## SnGeSc2Sb2S8 (C222)
DFT (PBEsol) results
remark: doubtful: the cell and its end members may not have kept one structure
ΔH_mix relative to SnScSbS₄ (I4̄m2) and GeScSbS₄ (I4̄m2): -2.505 meV per atom